Formula & Case & Theory & Remark & Single-atom removal energy, referenced to an isolated adatom on the surface [eV] \\
\hline
Nb_3 on β-Si$_{3}$N$_{4}$(10$\bar{1}$0) (4.5 NH$_{2}$ nm⁻² and 4.5 NH nm⁻²) & lowest form found, unreacted with the surface & r2SCAN+rVV10 & this method missed its lab check; may include a change of the surface itself; rests on an intact structure that is metastable against reacting with the surface; the flat form isn't level & 3.02 \\